At the r2SCAN+rVV10 level, the reaction N-H* + MoOF4 → N-MoOF3* + HF at a full inhibitor layer of acetylacetone (enol) (bound by Hacac + NH2* → C5H7O2* + NH3; 3.4 per nm²), less one molecule per cell, on a-Si₃N₄ with an areal density of 4.3 per nm² for NH₂ and 4.3 per nm² for NH (1.16 nm² cell) (remark: one patch of a glass that a learned potential made; the slab has a lower form) shows a length of the reacting Mo–N bond in the transition-state structure of 2.04 Å, a length of the reacting N–H bond in the transition-state structure of 1.42 Å, a length of the reacting Mo–F bond in the transition-state structure of 2.33 Å and a length of the reacting H–F bond in the transition-state structure of 1.05 Å.
According to r2SCAN+rVV10, the reaction [C4H12NSi]* + Mo(MeCp)(CO)2(NO) → [C4H12NSi]Mo(MeCp)(CO)(NO)* + CO (Mo(MeCp)(CO)2(NO) = dicarbonyl(methylcyclopentadienyl)(nitrosyl)molybdenum) at a full inhibitor layer of bis(dimethylamino)dimethylsilane (bound by SiMe2(NMe2)2 + H* → SiC4H12N* + C2H7N; 1.8 per nm²) on amorphous Al₂O₃ with 7.2 OH per 100 Å² of surface (1.11 nm² cell) (remark: an unconfirmed saddle; one patch of a glass that a learned potential made; the slab has a lower form) has a length of the reacting Mo–N bond in the transition-state structure of 2.65 Å and a length of the reacting Mo–C bond in the transition-state structure of 2.46 Å.
According to r2SCAN+rVV10, the reaction Mo(NtBu)2(NMe2)2 → Mo(NtBu)2(NMe2)* + NMe2* (Mo(NtBu)2(NMe2)2 = bis(tert-butylimido)bis(dimethylamido)molybdenum) at a full inhibitor layer of butanethiol (bound by BuSH → C4H9* + S* + ½ H2; 2.7 per nm²) on clean tungsten (110) surface (1.48 nm² cell) (remark: an unconfirmed saddle; the inhibitors move aside, over an unknown barrier) has a length of the reacting Mo–N bond in the transition-state structure of 3.07 Å and a length of the reacting N–W bond in the transition-state structure of 2.08 Å.